Simulation summary

Task: estimate the DFT-r2SCAN result for PdIrF₆ in R-3 (remark: without LO-TO splitting).
Answer: maximum zone-center phonon frequency (no LO-TO splitting) 582 cm^-1

Task: estimate the r2SCAN+U+rVV10 result for monoclinic MnSO₃·3H₂O (remark: without LO-TO splitting).
Answer: maximum zone-center phonon frequency (no LO-TO splitting) 3460 cm^-1

Q: What does r2SCAN+U+rVV10 give for Rb₃Mn₂Cl₇ in I4/mmm (remark: without LO-TO splitting)?
A: The maximum zone-center phonon frequency (no LO-TO splitting) is 255 cm^-1.

Task: estimate the DFT-r2SCAN result for La₂NiGa₁₂ in P4/nbm (remark: has imaginary modes; without LO-TO splitting).
Answer: maximum zone-center phonon frequency (no LO-TO splitting) 253 cm^-1

Q: What does DFT-r2SCAN give for NaLuSiO4 in Pnma (remark: without LO-TO splitting)?
A: The maximum zone-center phonon frequency (no LO-TO splitting) is 1042 cm^-1.

Q: What does r2SCAN+U give for BaCr₂(P₂O₇)₂ in P-1 (remark: without LO-TO splitting)?
A: The maximum zone-center phonon frequency (no LO-TO splitting) is 1233 cm^-1.

Q: What does r2SCAN+rVV10 give for BaAg₂SiSe₃S in Cm (remark: has imaginary modes; without LO-TO splitting)?
A: The maximum zone-center phonon frequency (no LO-TO splitting) is 499 cm^-1.

Q: What does DFT-r2SCAN give for Li₂AgSb in F-43m (remark: without LO-TO splitting)?
A: The maximum zone-center phonon frequency (no LO-TO splitting) is 304 cm^-1.

Task: estimate the DFT-r2SCAN result for B2 ScPd (remark: without LO-TO splitting).
Answer: maximum zone-center phonon frequency (no LO-TO splitting) 161 cm^-1

Q: What does DFT-r2SCAN give for InSb(P₂O₇)₂ in Pna2₁ (remark: without LO-TO splitting)?
A: The maximum zone-center phonon frequency (no LO-TO splitting) is 1300 cm^-1.

Q: What does DFT-r2SCAN give for La6Al2GeS14 in P3 (remark: without LO-TO splitting)?
A: The maximum zone-center phonon frequency (no LO-TO splitting) is 485 cm^-1.

Q: What does r2SCAN+U give for ZnMn(CO₃)₂ in R-3 (remark: without LO-TO splitting)?
A: The maximum zone-center phonon frequency (no LO-TO splitting) is 1420 cm^-1.